Calculated properties

At the r2SCAN meta-GGA level, Ta substituting for Ti at the (113) twin boundary in C54 TiSi2 (1.4 solute atoms per nm², with a the shortest axis and c the longest) (remark: the solute's site lies off the boundary plane) shows a minimum Ta-Si distance of 2.50 Å, a minimum Ta-Ti distance of 3.15 Å, a tantalum solute charge by Bader partitioning of 0.86 e and a change in grain boundary normal expansion with respect to the clean boundary of 0.01 Å.